First-principles data

Ca₂AuBi intermetallic (space group Fm-3m, #225), biaxial ε∥ = -2.25%, (001) plane / PET-OMat-S (machine-learned potential) / volume per atom: 26.9 Å³/atom
cesium scandium sulfide (CsScS₂) (space group C2/c, #15) / PBEsol / volume per atom: 34.7 Å³/atom